First-principles data

With r²SCAN, we obtain for an O atom (bonded to 1 In, 1 Ga and 1 Zn; 3.29 Å from the defect) at an O vacancy holding one H (charge -1; as H on metal; the missing O was bonded to 1 In and 2 Ga; nearest metals Ga at 1.8 Å, Ga at 2.0 Å, In at 2.5 Å, Zn at 3.3 Å and Ga at 3.4 Å) in non-crystalline In–Ga–Zn oxide with [In]:[Ga]:[Zn] = 1:4:1 (remark: such values missed their lab check; a learned potential made the glass; it may ionize in a larger cell; metals trap two of the electrons, and in HSE06 such forms are almost never as stable as charge +1; the sign means little, as η is near 1) a quadrupole coupling C_Q of ¹⁷O of -5.11 MHz and a field-gradient asymmetry η of 0.90.
With LAK on r2SCAN geometries, we obtain for an O atom (bonded to 1 In and 2 Ga at 1.84 to 2.11 Å) in amorphous In-Ga-O with In:Ga = 1:1 (defect-free, melt-quenched sample 7) (remark: such values missed their lab check; a learned potential made the glass) a quadrupole coupling C_Q of ¹⁷O of 5.50 MHz.
With HSE06 on r2SCAN geometries, we obtain for an O atom (bonded to 1 In and 2 Ga; 3.10 Å from the defect) at interstitial H (charge +1; as a hydroxyl; nearest metals Ga at 2.4 Å, Ga at 2.5 Å, In at 2.5 Å, Ga at 2.6 Å and In at 2.8 Å) in amorphous In-Ga-O with In:Ga = 1:2 (remark: such values missed their lab check; a learned potential made the glass; the sign means little, as η is near 1) a quadrupole coupling C_Q of ¹⁷O of -5.00 MHz.
Calculations on an O atom (bonded to 3 In and 1 Zn; 2.80 Å from the defect) at an O vacancy with one H 3.7 Å away (charge -1; as H on metal; the missing O was bonded to 1 In and 2 Zn; the metals nearest to the vacant site are Zn at 1.7 Å, In at 1.8 Å, Zn at 1.8 Å, Zn at 3.0 Å and In at 3.4 Å) in amorphous In-Zn-O with In:Zn = 2:1 with r²SCAN (remark: such values missed their lab check; a learned potential made the glass; it may ionize in a larger cell; metals trap two of the electrons, and in HSE06 such forms are almost never as stable as charge +1) yield a quadrupole coupling C_Q of ¹⁷O of -2.30 MHz and a field-gradient asymmetry η of 0.13.
Calculations on an O atom (bonded to 2 Ga and 1 Zn; 3.62 Å from the defect) at an O vacancy (charge 0; the missing O was bonded to 3 In; nearest metals In at 1.8 Å, In at 2.0 Å, In at 2.5 Å, Zn at 3.4 Å and Ga at 3.5 Å) in non-crystalline In–Ga–Zn oxide with [In]:[Ga]:[Zn] = 2:3:1 with LAK on r2SCAN geometries (remark: such values missed their lab check; a learned potential made the glass) yield a quadrupole coupling C_Q of ¹⁷O of 4.79 MHz.
With LAK on r2SCAN geometries, we obtain for an O atom (bonded to 2 Ga and 1 Zn; 2.92 Å from the defect) at an O vacancy (charge 0; the missing O was bonded to 1 In and 3 Ga; nearest metals Ga at 1.4 Å, In at 2.0 Å, Ga at 2.3 Å, Ga at 2.6 Å and Ga at 3.5 Å) in non-crystalline In–Ga–Zn oxide with [In]:[Ga]:[Zn] = 1:2:1 (remark: such values missed their lab check; a learned potential made the glass) a quadrupole coupling C_Q of ¹⁷O of 5.39 MHz.
Calculations on an O atom (bonded to 2 Ga and 2 Zn at 1.90 to 2.00 Å) in amorphous Ga-Zn-O with Ga:Zn = 1:1 (defect-free, melt-quenched sample 4) with LAK on r2SCAN geometries (remark: such values missed their lab check; a learned potential made the glass) yield a quadrupole coupling C_Q of ¹⁷O of 1.58 MHz.
Calculations on an O atom (bonded to 3 Ga at 1.85 to 2.02 Å) in amorphous Ga-Zn-O with Ga:Zn = 5:1 (defect-free, melt-quenched sample 3) with r2SCAN with semicore states (remark: such values missed their lab check; a learned potential made the glass) yield a quadrupole coupling C_Q of ¹⁷O of 4.90 MHz.
Calculations on an O atom (bonded to 4 In at 2.10 to 2.28 Å) in amorphous In-Zn-O with In:Zn = 5:1 (defect-free, melt-quenched sample 6) with r2SCAN with semicore states (remark: such values missed their lab check; a learned potential made the glass) yield a quadrupole coupling C_Q of ¹⁷O of 3.86 MHz.
Calculations on an O atom (bonded to 3 In; 2.92 Å from the defect) at interstitial H (charge -1; as H on metal; nearest metals Ga at 1.6 Å, In at 2.3 Å, In at 2.9 Å, In at 3.5 Å and In at 3.6 Å) in amorphous In-Ga-O with In:Ga = 2:1 with LAK on r2SCAN geometries (remark: such values missed their lab check; a learned potential made the glass; usually not the lowest form at this charge; includes a lasting rearrangement of the glass) yield a quadrupole coupling C_Q of ¹⁷O of 3.97 MHz.
Calculations on an O atom (bonded to 2 In and 2 Zn; 3.72 Å from the defect) at interstitial H (charge -1; as a hydroxyl; nearest metals Zn at 2.2 Å, Zn at 2.4 Å, Ga at 2.4 Å, Zn at 2.7 Å and Zn at 2.8 Å) in non-crystalline In–Ga–Zn oxide with [In]:[Ga]:[Zn] = 1:3:6 with HSE06 on r2SCAN geometries (remark: such values missed their lab check; a learned potential made the glass; metals trap two of the electrons, and in HSE06 such forms are almost never as stable as charge +1; includes a lasting rearrangement of the glass) yield a quadrupole coupling C_Q of ¹⁷O of 1.36 MHz.
Calculations on an O atom (bonded to 1 Ga and 2 Zn; 3.73 Å from the defect) at an O vacancy with one H 2.3 Å away (charge -1; as H on metal; the missing O was bonded to 3 In and 1 Ga; the metals nearest to the vacant site are In at 1.9 Å, In at 1.9 Å, Ga at 2.1 Å, In at 2.6 Å and Ga at 3.6 Å) in amorphous InGaZnO4 with HSE06 on r2SCAN geometries (remark: such values missed their lab check; a learned potential made the glass; it may ionize in a larger cell; metals trap two of the electrons, and in HSE06 such forms are almost never as stable as charge +1) yield a quadrupole coupling C_Q of ¹⁷O of 2.92 MHz.